Rh segregated at the Σ5 (310)[001] symmetric tilt grain boundary in fcc Cu, one solute atom per 0.81 nm² | DFT-r2SCAN (remark: not checked against measurements) | free-surface segregation energy from a substitutional site in bulk Cu (negative if bound) (solute at its most stable site on either fracture surface): 0.03 eV
Ti at the coincidence interface of Cu(111) with W(110), one solute atom per 1.11 nm², matched at 10:8 surface cells, rotated by 5.3°, W strained by -0.3% and -2.3% | DFT-r2SCAN (remark: not checked against measurements; an idealized interface, with no sites tried inside the W; the conductor would break within itself first) | free-surface segregation energy from a substitutional site in bulk Cu (negative if bound) (solute on the Cu fracture surface): -0.11 eV
V at the coincidence interface of Cu(111) with N-terminated TiN(111), one solute atom per 0.66 nm², matched at 4:3 surface cells, rotated by 30°, TiN strained by -2.4% and -2.4% | DFT-r2SCAN (remark: not checked against measurements; an idealized interface, with no sites tried inside the TiN; the two sides sheared, so it depends on the coverage) | free-surface segregation energy from a substitutional site in bulk Cu (negative if bound) (solute on the Cu fracture surface): 0.00 eV
Ga at the Cu/TaN coincidence phase boundary, (111) plane of Cu against the N-terminated (0001) plane of WC-type TaN, one solute atom per 0.66 nm², matched at 4:3 surface cells, rotated by 30°, TaN strained by -0.6% and -0.6% | DFT-r2SCAN (remark: not checked against measurements; an idealized interface, with no sites tried inside the TaN; the fracture surfaces are metastable) | free-surface segregation energy from a substitutional site in bulk Cu (negative if bound) (solute on the Cu fracture surface): -0.48 eV